DFT results

formula  space group  functional  result
rhombohedral Sc3TiTa3N8  R-3m, rhombohedral  r2SCAN meta-GGA  absorption cross section per unit volume of a small sphere in water from 400 to 700 nm 24 μm²/μm³; absorption cross section per unit volume of a small sphere in water from 700 to 1350 nm 11 μm²/μm³
orthorhombic CrFeB2  Pmc21, orthorhombic  r2SCAN meta-GGA  optical dielectric constant (real part, 633 nm) 2.9; Im(ε) at 633 nm 25